NaHgBeInTe4 in I-4; a learned potential, harmonic, on a structure that the potential relaxed and DFT didn't; lowest optical phonon at Γ (negative if imaginary) by a learned potential: 33 cm⁻¹; highest phonon at Γ without the LO shift by a learned potential: 445 cm⁻¹; lowest phonon among the waves that double the cell (negative if imaginary) by a learned potential: 22 cm⁻¹; most imaginary phonon (negative, or 0 if there is none) by a learned potential: 0 cm⁻¹; top of the phonon spectrum by a learned potential: 452 cm⁻¹; mean phonon frequency by a learned potential: 148 cm⁻¹
LN-type zinc metastannate, carriers: electrons; PBEsol, with HSE06's band energies; electron mobility from full matrix elements, along the best axis: 260 cm²/(V s); electron mobility in the basal plane, where the crystal is tetragonal, trigonal or hexagonal: 260 cm²/(V s); electron mobility along c: 220 cm²/(V s); weighted electron mobility, the mobility times the density-of-states mass to the power 3/2: 29 cm²/(V s); momentum relaxation time of electrons: 34 fs; size of the Seebeck coefficient with 10¹⁸ electrons per cm³, by that model: 260 μV/K
Mo2Si3As3SeS3 in P-6; r2SCAN+D4; shear modulus: 19 GPa; Young's modulus: 50 GPa
Sr$_2$Sn intermetallic in Pnma, orthorhombic, (100) facet; r2SCAN+rVV10; surface energy: 0.7 J/m²